Simulation summary

* monoclinic Ge5Si4Sn (space group Cm): DFT (PBEsol) a-axis length 13.22 angstrom, unit-cell parameter b 3.996 angstrom, cell length c 9.769 angstrom
* monoclinic MoO4W (space group Cm), two-dimensional structure, N = 5 layers: r2SCAN+D3(BJ) energy of cleavage 0.46 J/m2